HSE06 predicts that monoclinic Al3 Bi1 O6 Sb2 (C2/m, monoclinic) has a formation energy per atom of -1.92 eV/atom. MACE-MPA-0 (machine-learned potential) predicts that tetragonal titanium nickel silicide TiNi₂Si₂ (I4/mmm, tetragonal) has a formation energy per atom of -0.67 eV/atom.